Simulation summary

HSE06-D3(BJ)//r2SCAN+rVV10 predicts that the reaction [C2H5O]* + Ru(tmm)(CO)3 → [C2H5O]Ru(tmm)(CO)2* + CO (Ru(tmm)(CO)3 = tricarbonyl(trimethylenemethane)ruthenium) at a full inhibitor layer of ethanol (bound by EtOH + OH* → C2H5O* + H2O; 5.4 per nm²), less one molecule per cell, on amorphous Al₂O₃ surface with an OH density of 7.2 nm⁻² (A = 1.11 nm² per cell) (remark: not checked against measurements; a spectator ligand has slipped on or left its metal; from a constrained structure, not a true saddle; one patch of a glass that a learned potential made; the slab has a lower form; the true top may be higher) has a transition-state level, with the zero of energy at the separated reactants of 1.69 eV and a ΔE‡ (from the adsorbed state) of 2.45 eV. r2SCAN+rVV10 predicts that the reaction MoCl5 → MoCl4* + Cl* at a full inhibitor layer of isopropanol (bound by iPrOH → C3H7O* + ½ H2; 3.9 per nm²), less one molecule per cell, on bare Mo(110) surface (A = 1.54 nm² per cell) (remark: not checked against measurements; an unconfirmed saddle; the inhibitors move aside, over an unknown barrier) has a transition-state level, with the zero of energy at the separated reactants of -6.23 eV. rev-vdW-DF2//r2SCAN+rVV10 predicts that the reaction [S]* + Mo(MeCp)(CO)2(NO) → [S]Mo(MeCp)(CO)(NO)* + CO (Mo(MeCp)(CO)2(NO) = dicarbonyl(methylcyclopentadienyl)(nitrosyl)molybdenum) at a full inhibitor layer of butanethiol (bound by BuSH → C4H9* + S* + ½ H2; 2.7 per nm²) on bare W(110) (1.48 nm² cell) (remark: not checked against measurements) has a transition-state level, with the zero of energy at the separated reactants of 0.95 eV, a ΔE‡ (from the adsorbed state) of 1.64 eV, a ΔE_rxn (separated reactants → adsorbed products) of -1.08 eV and an energy of the separated products relative to the separated reactants of 0.93 eV. r2SCAN+rVV10 predicts that the reaction O-H* + Ru(EtCp)2 → O-Ru(EtCp)* + EtCpH (Ru(EtCp)2 = bis(ethylcyclopentadienyl)ruthenium) at a full inhibitor layer of hexamethyldisilazane (bound by SiMe3(NHSiMe3) + H* → SiC3H9* + SiC3H11N; 0.7 per nm²) on amorphous SiO₂ with a methylated surface, used as a model of SiOCH, having 2.8 Si-CH₃ and 1.4 OH per square nanometer (A = 1.45 nm² per cell) (remark: not checked against measurements; one patch of a glass that a learned potential made; the slab may have a lower form) has a transition-state level, with the zero of energy at the separated reactants of 1.76 eV, a ΔE‡ (from the adsorbed state) of 2.48 eV, a change in transition-state energy due to the inhibitor (inhibited − uninhibited, most favorable site on each) of 0.58 eV, a ΔE_rxn (separated reactants → adsorbed products) of 0.93 eV and an energy of the separated products relative to the separated reactants of 2.53 eV.